PBEsol on rescaled r²SCAN geometries gives brittle cleavage on a (100) plane containing an interstitial helium layer in molybdenum (space group Im-3m, cubic) (1 He per 4 primitive in-plane unit cells (planar density 2.52 × 10¹⁴ cm⁻²), electrically neutral cell, fracture plane between layers initially 1.58 Å apart) (remark: not checked against measurements; may be of another magnetic state) a change in the work of rigid separation from the pure host value, per helium atom of -4.51 eV, a maximum traction under rigid separation (estimated at the r2SCAN peak-traction opening) of 31.6 GPa and a relative change in peak traction compared with the pure crystal, estimated at the r2SCAN peak opening of -25.2 %.